First-principles data

LDA run on YScAlN3 (P3m1), (11-20) surface, 4.7 Å film finished: mean distance to the nearest neighbour = 2.037 Å, distance between the film's outermost nuclei = 3.431 Å, shortest distance between two atoms = 1.848 Å
GGA-PBE run on reidite (ZrSiO4) (I41/a), (001) surface, 5.3 Å film finished: mean distance to the nearest neighbour = 1.739 Å, distance between the film's outermost nuclei = 4.329 Å, shortest distance between two atoms = 1.667 Å
GGA-PBEsol run on ordered Cd0.75Zn0.25Se (P3m1), (11-20) surface, slab thickness = 8.4 Å finished: mean distance to the nearest neighbour = 2.518 Å, distance between the film's outermost nuclei = 6.918 Å, shortest distance between two atoms = 2.371 Å
r²SCAN run on La1 O1 Sb1 Zn1 (P4/nmm), (100) surface, slab thickness = 8.4 Å finished: mean distance to the nearest neighbour = 2.457 Å, distance between the film's outermost nuclei = 6.778 Å, shortest distance between two atoms = 2.225 Å